Calculated properties

With r2SCAN, we obtain for substitutional Bi at the Σ9 (221)[11̄0] symmetric tilt grain boundary of fcc Al (one Bi atom per 0.48 nm² of boundary, pulled along its normal at 0 K with the lateral lattice held, 80-site bicrystal 5.6 Å across at its narrowest with boundaries 14 Å apart) (remark: not checked against measurements) a last normal stress before it first gives way of 1.2 GPa.